We ran r²SCAN+rVV10 on MoCl5 adsorbed on a full inhibitor layer of 1-hexene (bound by BuCHCH2 → BuCHCH2*; 3.3 per nm²), less one molecule per cell, on clean (110) surface of molybdenum (1.54 nm² cell) (remark: not checked against measurements; the inhibitors move aside, over an unknown barrier) and found that its molecular ΔE$_{ads}$ (negative for binding) is -6.43 eV.
We ran transition-state theory on r²SCAN+rVV10 (no better than guessing on published processes) on the initial uptake of SiH3Cl with no inhibitor on Si$_{0.5}$Ge$_{0.5}$(100)-(2×1) bearing one H on each dimer atom, paired against amorphous SiO$_{2}$ with an OH coverage of 4.1 nm⁻² (precursor at 10 Pa) (remark: this method missed its lab check on sticking probabilities; first steps on ideal surfaces, not a film's selectivity; one patch of a glass that a learned potential made; the slab has a lower form; this approach missed its lab check on selectivity) and found that its uptake-rate ratio, H-terminated SiGe over SiO$_{2}$, as log10, at 400 °C is -5.9, its uptake-rate ratio, H-terminated SiGe over SiO$_{2}$, as log10, at 500 °C is -4.9 and its uptake-rate ratio, H-terminated SiGe over SiO$_{2}$, as log10, at 600 °C is -4.2.
When the reaction Mo(C6H6)(C6H6·H)* + H2 → Mo(C6H6·H)(H2)* + C6H6 (with the co-reactant's H-H bond parted) on methylated amorphous SiO2 (a model of SiOCH), with 2.8 Si-CH3 and 1.4 OH per nm², carrying the product of O-H* + Mo(C6H6)2 → O-Mo(C6H6)(C6H6·H)* (1.45 nm² cell, gas at 10 Pa) is calculated with transition-state theory on HSE06-D3(BJ)//r²SCAN+rVV10 (remark: not checked against measurements; a lower path may exist; one patch of a glass that a learned potential made; the adsorbed product is no minimum; the slab may have a lower form), the log10(r$_{net}$ / s⁻¹) per site at 150 °C, competing reactions neglected is -6.2, the log10(r$_{net}$ / s⁻¹) per site at 250 °C, competing reactions neglected is -4.3, the log10(r$_{net}$ / s⁻¹) per site at 350 °C, competing reactions neglected is -3.0 and the log10(r$_{net}$ / s⁻¹) per site at 450 °C, competing reactions neglected is -2.1.
We ran rev-vdW-DF2//r²SCAN+rVV10 on the reaction [C6H6N]* + WOCl4 → Cl* + [C6H6N]WOCl3 at a full inhibitor layer of aniline (bound by aniline → C6H6N* + ½ H2; 4.5 per nm²) on TiN(100) (clean surface) (1.78 nm² cell) (remark: not checked against measurements; from a constrained structure, not a true saddle; the top may be a constrained point on the way into the layer) and found that its TS energy relative to separated reactants is 1.13 eV.
We ran HSE06-D3(BJ)//r²SCAN+rVV10 on the reaction O-H* + MoCl5 → O-MoCl4* + HCl on Si0.5Ge0.5(100), with OH on each dimer's Si and H on its Ge, on alternate sides of the row (1.22 nm² cell) (remark: r2SCAN+rVV10 missed its lab check on barriers; its electronic state is in doubt; one random arrangement of the alloy) and found that its activation energy from the adsorbed state is 0.65 eV.
When the reaction butanal → C4H7O* + H* (by C-H scission, with the H going to the surface's N) on bare c-TaN(100) (distorted) (1.54 nm² cell, gas at 10 Pa) is calculated with transition-state theory on r²SCAN+rVV10 (remark: this method missed its lab check on sticking probabilities; a bond of the adsorbed molecule is much longer than in the gas; its electronic state is in doubt; the ideal slab's distortion is peculiar to this cell; the product can fall back, so it assumes a further step that takes 1 s), the log10(r$_{net}$ / s⁻¹) per site at 150 °C, competing reactions neglected is -11.6, the log10(r$_{net}$ / s⁻¹) per site at 250 °C, competing reactions neglected is -9.6, the log10(r$_{net}$ / s⁻¹) per site at 350 °C, competing reactions neglected is -8.2 and the log10(r$_{net}$ / s⁻¹) per site at 450 °C, competing reactions neglected is -7.2.
When the reaction Al(iBu)3 → Al(iBu)2* + iBu* (Al(iBu)3 = triisobutylaluminium) on clean (111) surface of copper (1.48 nm² cell) is calculated with RPBE//r²SCAN+rVV10 (remark: r2SCAN+rVV10 missed its lab check on barriers), the activation energy from the adsorbed state is 0.18 eV and the TS energy relative to separated reactants is 1.22 eV.
We ran HSE06-D3(BJ)//r²SCAN+rVV10 on the reaction Ru(tmm)(CO)3 → Ru(tmm)(CO)2* + CO (Ru(tmm)(CO)3 = tricarbonyl(trimethylenemethane)ruthenium) at a full inhibitor layer of aniline (bound by aniline → C6H6N* + H*; 1.7 per nm²) on HfO$_{2}$ (amorphous, bare surface) (1.19 nm² cell) (remark: not checked against measurements; one patch of a glass that a learned potential made) and found that its ΔE, separated reactants → adsorbed products is 0.45 eV and its energy of the separated products relative to the separated reactants is 0.50 eV.
We ran transition-state theory on rev-vdW-DF2//r²SCAN+rVV10 on the reaction Hf(NMe2)4 → Hf(NMe2)3* + NMe2* (Hf(NMe2)4 = tetrakis(dimethylamido)hafnium) at a full inhibitor layer of (dimethylamino)dimethyl(octyl)silane (bound by SiMe2(nOct)(NMe2) → SiC11H26N* + CH3*; 1.3 per nm²) on clean (110) surface of tungsten (1.48 nm² cell, gas at 10 Pa) (remark: not checked against measurements; a product has no bond to the surface, and might desorb; an unconfirmed saddle; includes a rearrangement of the surface; its electronic state is in doubt; the inhibitors move aside, over an unknown barrier; the product can fall back, so it assumes a further step that takes 1 s; with estimated vibrations) and found that its log10(r$_{net}$ / s⁻¹) per site at 150 °C, competing reactions neglected is -23.8, its log10(r$_{net}$ / s⁻¹) per site at 250 °C, competing reactions neglected is -20.6 and its log10(r$_{net}$ / s⁻¹) per site at 350 °C, competing reactions neglected is -19.0.
When the reaction Ru(dmbd)(CO)2* + H2 → Ru(dmbd)(CO)2(H2) (which leaves the surface) on hydroxylated monoclinic ZrO2(-111), with 4.5 bridging OH per nm², carrying the product of Ru(dmbd)(CO)3 → Ru(dmbd)(CO)2* + CO (1.33 nm² cell, gas at 10 Pa) is calculated with transition-state theory on optB88-vdW//r²SCAN+rVV10 (remark: not checked against measurements), the log10(r$_{net}$ / s⁻¹) per site at 150 °C, competing reactions neglected is -2.3, the log10(r$_{net}$ / s⁻¹) per site at 250 °C, competing reactions neglected is -1.0, the log10(r$_{net}$ / s⁻¹) per site at 350 °C, competing reactions neglected is 0.0 and the log10(r$_{net}$ / s⁻¹) per site at 450 °C, competing reactions neglected is 0.7.
When the reaction Ir(MeCp)(chd) → Ir(MeCp)* + chd (Ir(MeCp)(chd) = (1,3-cyclohexadiene)(methylcyclopentadienyl)iridium) on NH$_{2}$/NH-terminated amorphous Si$_{3}$N$_{4}$ (4.3 NH$_{2}$/nm², 4.3 NH/nm²) (1.16 nm² cell) is calculated with r²SCAN+rVV10 (remark: not checked against measurements; its edge-sharing tetrahedra may be unusually reactive; one patch of a glass that a learned potential made; the slab has a lower form), the ΔE, separated reactants → adsorbed products is 1.76 eV, the energy of the separated products relative to the separated reactants is 2.17 eV and the desorption energy of the gaseous by-product is 0.42 eV.
We ran transition-state theory on HSE06-D3(BJ)//r²SCAN+rVV10 on the reaction Si-H* + Ru(PhEt)(Et-chd) → Si-Ru(Et-chd)(PhEt·H)* (Ru(PhEt)(Et-chd) = (1-ethyl-1,4-cyclohexadiene)(ethylbenzene)ruthenium) on 4H-SiC(0001), with one H on each top Si atom (0.98 nm² cell, gas at 10 Pa) (remark: r2SCAN+rVV10 missed its lab check on sticking probabilities; a higher saddle may lie on the way; a lower path may exist; crowded by its periodic images; on the hexagonally stacked one of this polytype's two terraces; with estimated vibrations) and found that its log10 k$_{fwd}$ (k$_{fwd}$ in s⁻¹, adsorbed reactant) at 250 °C is -9.0.
When the reaction Ir(acac)3 → C15H20IrO6* + H* (by C-H scission; Ir(acac)3 = tris(acetylacetonato)iridium) on clean (0001) surface of ruthenium (1.57 nm² cell) is calculated with optB88-vdW//r²SCAN+rVV10 (remark: r2SCAN+rVV10 missed its lab check on barriers), the TS energy relative to separated reactants is -2.30 eV.
We ran rev-vdW-DF2//r²SCAN+rVV10 on the reaction Ru(cymene)(chd) → Ru(cymene)* + chd* (Ru(cymene)(chd) = (1,3-cyclohexadiene)(p-cymene)ruthenium) on bare Co(0001) (1.47 nm² cell) (remark: not checked against measurements) and found that its reaction energy before product desorption, relative to the separated reactants, with the surface annealed is -2.67 eV.
When the reaction C4H9S* → C4H8 + SH* at a full inhibitor layer of butanethiol (bound by BuSH → C4H9S* + H*; 2.5 per nm²) on TiC(100) (clean surface) (1.21 nm² cell) is calculated with transition-state theory on rev-vdW-DF2//r²SCAN+rVV10 (remark: r2SCAN+rVV10 missed its lab check on layers' densities and losses; the loss may only thin the layer), the log10(r$_{net}$ / s⁻¹) per site at 150 °C, competing reactions neglected is 0.3, the log10(r$_{net}$ / s⁻¹) per site at 250 °C, competing reactions neglected is 3.0, the log10(r$_{net}$ / s⁻¹) per site at 350 °C, competing reactions neglected is 4.8 and the log10(r$_{net}$ / s⁻¹) per site at 450 °C, competing reactions neglected is 6.2.
When H2 adsorbed on amorphous WO3 with 4.1 OH per nm² (a model of tungsten's native oxide), carrying the product of MoO2(acac)2 → MoO2(acac)* + acac* (1.46 nm² cell, gas at 10 Pa) is calculated with transition-state theory on r²SCAN+rVV10 (remark: not checked against measurements; one patch of a glass that a learned potential made; the precursor's own reaction is doubtful), the log10(equilibrium coverage) of the molecularly adsorbed species at 250 °C, as a fraction of sites and with reactions neglected is -7.6.
We ran transition-state theory on rev-vdW-DF2//r²SCAN+rVV10 on the reaction HfCp(OMe)3 → Hf(C5H5)(OMe)2* + OMe* (HfCp(OMe)3 = (cyclopentadienyl)trimethoxohafnium) on bare C54-TiSi2(001) (1.57 nm² cell, gas at 10 Pa) (remark: this method missed its lab check on sticking probabilities; other bonds change too; the slab has a lower form) and found that its log10 k$_{fwd}$ (k$_{fwd}$ in s⁻¹, adsorbed reactant) at 250 °C is 8.2.
When the reaction HfCl4 → HfCl3* + Cl* at a full inhibitor layer of butylphosphonic acid (bound by BuPO3H2 → PC4H10O3* + ½ H2; 4.8 per nm²) on clean (111) surface of platinum (1.67 nm² cell) is calculated with optB88-vdW//r²SCAN+rVV10 (remark: not checked against measurements; from a constrained structure, not a true saddle; the inhibitors move aside, over an unknown barrier), the TS energy relative to separated reactants is 1.61 eV, the activation energy from the adsorbed state is 2.56 eV and the inhibitor-induced shift in transition-state energy (inhibited minus uninhibited surface, each at its best site) is 2.83 eV.
When bis(ethylbenzene)molybdenum adsorbed on bare amorphous Al2O3 (1.11 nm² cell) is calculated with transition-state theory on optB88-vdW//r²SCAN+rVV10 (remark: not checked against measurements; crowded by its periodic images; includes a rearrangement of the surface; one patch of a glass that a learned potential made), the Arrhenius E$_{a}$ for molecular desorption at 250 °C is 1.85 eV, the log10 of the molecular desorption rate constant in s⁻¹ at 150 °C is -3.0, the log10 of the molecular desorption rate constant in s⁻¹ at 250 °C is 1.3, the log10 of the molecular desorption rate constant in s⁻¹ at 350 °C is 4.1 and the log10 of the molecular desorption rate constant in s⁻¹ at 450 °C is 6.2.